Simulation summary

1. As2Se3 in #12, S_{Se}, Wyckoff position 4i, 3-fold coordinated by As, average bond length 2.64 Å: HSE (remark: this charge state isn't settled) minimum S–As interatomic distance in charge state 0 2.22 angstrom, magnitude of the S displacement from its lattice site for defect charge 0 0.17 angstrom, minimum S–As interatomic distance in charge state -2 2.30 angstrom, magnitude of the S displacement from its lattice site for defect charge -2 0.32 angstrom